{"compound": "cubic AlCoPtTi", "space_group": "F-43m, #216", "method": "DFT-r2SCAN", "ε2 at 0.5 eV excluding the intraband (Drude) term": 0.08, "ε2 at 0.75 eV excluding the intraband (Drude) term": 1.3, "ε2 at 1 eV excluding the intraband (Drude) term": 17, "ε2 at 1.25 eV excluding the intraband (Drude) term": 28, "ε2 at 1.5 eV excluding the intraband (Drude) term": 14, "ε2 at 2 eV excluding the intraband (Drude) term": 18}
{"compound": "Sr2In3Sn3", "space_group": "Pmmm", "method": "DFT-r2SCAN", "ε2 at 3 eV excluding the intraband (Drude) term": 6.1, "ε2 at 5 eV excluding the intraband (Drude) term": 4.0}
{"compound": "ScPdZn", "space_group": "I4mm", "method": "DFT-r2SCAN", "ε2 at 0.5 eV excluding the intraband (Drude) term": 10, "ε2 at 0.75 eV excluding the intraband (Drude) term": 19, "ε2 at 1 eV excluding the intraband (Drude) term": 24, "ε2 at 1.25 eV excluding the intraband (Drude) term": 18, "ε2 at 1.5 eV excluding the intraband (Drude) term": 15, "ε2 at 2 eV excluding the intraband (Drude) term": 16}
{"compound": "trigonal Cu2Ni2Sb4Sr3", "space_group": "P-3m1, #164", "method": "r2SCAN+rVV10", "ε2 at 0.5 eV excluding the intraband (Drude) term": 17, "ε2 at 0.75 eV excluding the intraband (Drude) term": 14, "ε2 at 1 eV excluding the intraband (Drude) term": 9.2, "ε2 at 1.25 eV excluding the intraband (Drude) term": 13, "ε2 at 1.5 eV excluding the intraband (Drude) term": 11, "ε2 at 2 eV excluding the intraband (Drude) term": 7.8}
{"compound": "rhombohedral Al4CuPd2Y", "space_group": "R-3m, #166", "method": "DFT-r2SCAN", "ε2 at 0.5 eV excluding the intraband (Drude) term": 36, "ε2 at 0.75 eV excluding the intraband (Drude) term": 38, "ε2 at 1 eV excluding the intraband (Drude) term": 30, "ε2 at 1.25 eV excluding the intraband (Drude) term": 26, "ε2 at 1.5 eV excluding the intraband (Drude) term": 21, "ε2 at 2 eV excluding the intraband (Drude) term": 12}
{"compound": "tetragonal GaRh4Zn3", "space_group": "I4/mmm, #139", "method": "DFT-r2SCAN", "ε2 at 0.5 eV excluding the intraband (Drude) term": 20, "ε2 at 0.75 eV excluding the intraband (Drude) term": 13, "ε2 at 1 eV excluding the intraband (Drude) term": 12, "ε2 at 1.25 eV excluding the intraband (Drude) term": 11, "ε2 at 1.5 eV excluding the intraband (Drude) term": 10, "ε2 at 2 eV excluding the intraband (Drude) term": 13}
{"compound": "NbMoRh6", "space_group": "P4/mmm", "method": "DFT-r2SCAN", "ε2 at 3 eV excluding the intraband (Drude) term": 30, "ε2 at 5 eV excluding the intraband (Drude) term": 7.0}
{"compound": "orthorhombic Nb6Sn6Y", "space_group": "Immm, #71", "method": "DFT-r2SCAN", "ε2 at 3 eV excluding the intraband (Drude) term": 16, "ε2 at 5 eV excluding the intraband (Drude) term": 13}
{"compound": "cubic PtSc2Zn", "space_group": "Fm-3m, #225", "method": "DFT-r2SCAN", "ε2 at 0.5 eV excluding the intraband (Drude) term": 65, "ε2 at 0.75 eV excluding the intraband (Drude) term": 59, "ε2 at 1 eV excluding the intraband (Drude) term": 26, "ε2 at 1.25 eV excluding the intraband (Drude) term": 13, "ε2 at 1.5 eV excluding the intraband (Drude) term": 8.4, "ε2 at 2 eV excluding the intraband (Drude) term": 5.9}
{"compound": "Ba5Mg4In", "space_group": "P4/mmm", "method": "DFT-r2SCAN", "ε2 at 3 eV excluding the intraband (Drude) term": 6.8, "ε2 at 5 eV excluding the intraband (Drude) term": 2.3}
{"compound": "MnFeNiAl", "space_group": "F-43m", "method": "DFT-r2SCAN", "ε2 at 0.5 eV excluding the intraband (Drude) term": 80, "ε2 at 0.75 eV excluding the intraband (Drude) term": 38, "ε2 at 1 eV excluding the intraband (Drude) term": 19, "ε2 at 1.25 eV excluding the intraband (Drude) term": 19, "ε2 at 1.5 eV excluding the intraband (Drude) term": 25, "ε2 at 2 eV excluding the intraband (Drude) term": 23}
{"compound": "Mg6In2Ga", "space_group": "C2/m", "method": "DFT-r2SCAN", "ε2 at 3 eV excluding the intraband (Drude) term": 4.7, "ε2 at 5 eV excluding the intraband (Drude) term": 1.0}